Task: estimate the r2SCAN result for gamma′-TaCo3.
Answer: Fermi velocity (RMS average) 3.39 10⁵ m/s and difference in squared plasma frequency (majority spin minus minority spin) -6.4 eV²

Task: estimate the r2SCAN result for YRu2RhB2 (Cmmm).
Answer: Fermi velocity (RMS average) 4.14 10⁵ m/s

Q: What does r2SCAN give for Rh5Sn7 (I4mm)?
A: The Fermi velocity (RMS average) is 4.23 10⁵ m/s.

Task: estimate the r2SCAN result for CaCuO3 (Pm-3m).
Answer: Fermi velocity (RMS average) 4.42 10⁵ m/s

Task: estimate the r2SCAN result for ScNi (Pm-3m).
Answer: Fermi velocity (RMS average) 6.26 10⁵ m/s

Task: estimate the r2SCAN result for Zr3Se4 (P63/m).
Answer: Fermi velocity (RMS average) 3.74 10⁵ m/s and plasma frequency anisotropy ω_p,max/ω_p,min 1.17

Q: What does r2SCAN give for RhGa3 (P42/mnm)?
A: The Fermi velocity (RMS average) is 3.77 10⁵ m/s.

Task: estimate the r2SCAN result for TaCoSi (Pnma).
Answer: Fermi velocity (RMS average) 2.23 10⁵ m/s

Task: estimate the r2SCAN result for Lu2IrSiTe (P63/mmc).
Answer: Fermi velocity (RMS average) 4.24 10⁵ m/s and intermediate-to-minimum plasma frequency ratio 3.9

Task: estimate the r2SCAN result for Ni4Si3P9 (R3).
Answer: Fermi velocity (RMS average) 2.83 10⁵ m/s

Task: estimate the r2SCAN result for Fe2IrGe (F-43m).
Answer: Fermi velocity (RMS average) 5.27 10⁵ m/s and difference in squared plasma frequency (majority spin minus minority spin) 22.8 eV²

Q: What does r2SCAN give for NbFeRu2 (P4/mmm)?
A: The Fermi velocity (RMS average) is 4.96 10⁵ m/s.

Q: What does r2SCAN give for Ag7BiO8 (Fm-3m)?
A: The Fermi velocity (RMS average) is 4.49 10⁵ m/s.

Q: What does r2SCAN give for ScNb2C2 (R-3m)?
A: The Fermi velocity (RMS average) is 3.74 10⁵ m/s.

Q: What does r2SCAN give for W2Mn2Al11 (P-1)?
A: The Fermi velocity (RMS average) is 3.50 10⁵ m/s.

Task: estimate the r2SCAN result for MgGa2 (P63/mmc).
Answer: Fermi velocity (RMS average) 8.71 10⁵ m/s and intermediate-to-minimum plasma frequency ratio 1.2

Q: What does r2SCAN give for LiW4O8 (P-4)?
A: The Fermi velocity (RMS average) is 6.56 10⁵ m/s.

Q: What does r2SCAN give for Na6SnAs (P321)?
A: The Fermi velocity (RMS average) is 3.85 10⁵ m/s and the intermediate-to-minimum plasma frequency ratio is 6.6.

Task: estimate the r2SCAN result for MoMnRh2 (P4/mmm).
Answer: Fermi velocity (RMS average) 4.92 10⁵ m/s

Task: estimate the r2SCAN result for Pd3P (Pnma).
Answer: Fermi velocity (RMS average) 4.92 10⁵ m/s

Task: estimate the r2SCAN result for ScMoC2 (Pmmn).
Answer: Fermi velocity (RMS average) 1.70 10⁵ m/s

Task: estimate the r2SCAN result for FeP3 (Pnma).
Answer: Fermi velocity (RMS average) 3.30 10⁵ m/s

Q: What does r2SCAN give for Li2SnSb (Fm-3m)?
A: The Fermi velocity (RMS average) is 14.06 10⁵ m/s.

Q: What does r2SCAN give for LuOsB2 (Pnma)?
A: The Fermi velocity (RMS average) is 2.24 10⁵ m/s.